DFT results

[AM05] B2 ruthenium monoaluminide, -0.75% biaxial strain in the (111) plane: density of electronic states g(E) within roughly 0.2 eV on either side of the Fermi level = 0.763 states/eV per atom, ⟨vF⟩ = 5.745 10⁵ m/s, energy relative to the unstrained structure = 2.058 meV atom⁻¹, average in-plane stress (tensile positive) = -3.512 GPa
[PBE0@PBE] tetragonal Ga₄NP₃ (space group No. 115), +2.25% shear strain between [100] and [001]: computed band gap = 1.90 eV
[mBJ] rhombohedral NaAg₇O₄ (space group No. 166), on the lattice of CuAg7O4: computed band gap = 0.63 eV
[DFT (PBE)] monoclinic Al₈P₃As₅ (space group No. 8), Cm order with 46% unlike pairs: V/N = 22.5 Å³ per atom
[DFT (PBE)] Cu6TeSe5 (space group P3m1), +2% biaxial strain in the (0001) plane: strain along the (0001) plane normal = -0.976 %
[r2SCAN+rVV10] monoclinic MnBiTe₃ (space group No. 12) (remark: doubtful): density of electronic states g(E) within roughly 0.2 eV on either side of the Fermi level = 0.188 states/eV per atom
[rSCAN] CuAu-ordered Ga2AsP (space group P-4m2), +3% biaxial strain in the (001) plane, other dimensions held: computed min. direct gap = 0.950 eV [experimental value: GaP0.5As0.5 (alloy, F-43m): smallest direct gap 2.04 eV (polycrystal, 1e+17 carriers per cm³, 300 K, electroreflectance)]
[WC] zinc blende SiSn: effective mass of electrons = 0.13 m₀
[PBEsol+SOC] orthorhombic WMoPdSi₃ (space group No. 38): density of electronic states g(E) within roughly 0.2 eV on either side of the Fermi level = 0.749 states/eV per atom
[rev-vdW-DF2+U] Cd2FeClBr5 (space group P3m1): magnetic moment per atom = 0.44 μ_B/atom
[HSE06@PBE] tetragonal Zr₃Si₅C₈ (space group No. 81): computed band gap = 1.15 eV
[DFT (PBE)] tetragonal TiTaCo₆ (space group No. 123), +3% biaxial strain in the (100) plane: magnetic moment per atom = 0.56 μ_B/atom
[DFT (r2SCAN)] tetragonal CsCdIBr₂ (space group No. 123), on the lattice of CsPbIBr2: effective mass of electrons = 0.14 m₀
[DFT (PBE)] Zr2Ni2In (space group P4/mbm): lattice parameter a = 7.212 angstrom, unit-cell edge length c = 3.336 angstrom
[DFT (PBEsol)] rhombohedral RbYF₄ (space group No. 166) (remark: without LO-TO splitting): ω_max(Γ) = 452 cm⁻¹
[DFT (PBE)] rhombohedral CaNi₁₂B₆ (space group No. 166): formation energy = -0.35 eV per atom
[DFT (PBEsol)] TiCoSi (space group P-62m), +1.5% uniaxial strain along [0001], other dimensions held: density of electronic states g(E) within roughly 0.2 eV on either side of the Fermi level = 0.697 states/eV per atom, energy relative to the unstrained structure = 2.051 meV atom⁻¹, longitudinal stress in uniaxial tension (+) or compression (−) = 4.605 GPa
[DFT (PBEsol)] ZrTiSi4 (space group C2/m), -1.6% biaxial strain in the (100) plane: lattice parameter a = 14.16 angstrom, b-axis lattice constant = 3.547 angstrom, unit-cell edge length c = 7.100 angstrom, mass density = 4.683 g/cm^3, mean nearest-neighbor separation = 2.482 angstrom, shortest bond length from Si to its first coordination sphere = 2.334 angstrom
[SevenNet-0 (machine-learned potential)] trigonal GeSi₂ (space group No. 164), +2% biaxial strain in the (0001) plane, other dimensions held: min. optical phonon freq. at Γ (imag. as negative) = 77.48 cm⁻¹
[B3LYP] wurtzite zinc(II) oxide, +1.5% biaxial strain in the (0001) plane: computed band gap = 2.89 eV [experimental value: unstrained ZnO (P63mc): band gap 3.4 eV (298 K)]
[DFT (PBE)] trigonal Sn₂GeS₃ (space group No. 164): V/N = 23.3 Å³ per atom
[DFT (PBE)] hexagonal potassium nonachlorodimolybdate(III) (space group No. 194): maximum local spin moment = 1.611 μ_B, harmonic mean of the directional hole effective masses = 3.492 m₀
[DFT (PBEsol)] orthorhombic Zr₃GeO₈ (space group No. 38) (remark: doubtful): harmonic mean of the directional hole effective masses = 1.788 m₀
[DFT (PBE)] orthorhombic In₆AlGaS₈ (space group No. 38), +2.4% biaxial strain in the (010) plane, other dimensions held: energy relative to the unstrained structure = 4.999 meV atom⁻¹, average in-plane stress (tensile positive) = 1.223 GPa